Simulation summary

the reaction Zr(N(CH3)2)* + H* → Zr* + HN(CH3)2* on Si-terminated ZrSi2(021) (axes c < a < b)
functional: rev-vdW-DF2
r(Zr···N) of the scissile bond in the transition structure: 4.34 Å
nitrogen-hydrogen distance in the activated complex (bond being formed): 1.57 Å
magnitude of the TS imaginary frequency with the slab atoms held fixed: 1014 cm^-1
net Bader charge of the adsorbate at the transition state: 0.25 e
ΔE_ZPE‡ for the forward reaction: -0.06 eV